DFT results

[PET-OMat-S (machine-learned potential)] NbRhPt₃ in No. 63 (remark: without LO-TO splitting): highest optical phonon frequency at Γ = 209 1/cm
[PET-OMat-S (machine-learned potential)] Hf₂ZrNi in No. 62 (remark: without LO-TO splitting): highest optical phonon frequency at Γ = 206 1/cm
[MACE-MPA-0 (machine-learned potential)] TaNb3Mo in P-1 (remark: without LO-TO splitting): highest optical phonon frequency at Γ = 212 1/cm
[DFT (PBEsol)] Co2NiGa3 in P4/mmm (remark: without LO-TO splitting): highest optical phonon frequency at Γ = 250 1/cm
[PET-OMAD-S (machine-learned potential)] Ti₄Ir₃ in No. 176 (remark: without LO-TO splitting): highest optical phonon frequency at Γ = 323 1/cm
[SevenNet-0 (machine-learned potential)] K₄ThO₄ in No. 12 (remark: without LO-TO splitting): highest optical phonon frequency at Γ = 462 1/cm
[DFT (PBEsol)] MgRuIrSn in No. 216 (remark: without LO-TO splitting): highest optical phonon frequency at Γ = 309 1/cm
[DFT (PBEsol)] MgZr₂Rh in No. 99 (remark: without LO-TO splitting): highest optical phonon frequency at Γ = 284 1/cm
[DFT (PBEsol)] RbKCd₂As₂ in No. 164 (remark: without LO-TO splitting): highest optical phonon frequency at Γ = 188 1/cm
[PET-MAD-S 1.6 (machine-learned potential)] Mg3Si2 in P43212 (remark: without LO-TO splitting): highest optical phonon frequency at Γ = 385 1/cm
[DFT-LDA] Co₂Cu₂Al in No. 139 (remark: without LO-TO splitting): highest optical phonon frequency at Γ = 338 1/cm
[PET-MAD-S 1.6 (machine-learned potential)] SrPdTe in No. 187 (remark: without LO-TO splitting): highest optical phonon frequency at Γ = 172 1/cm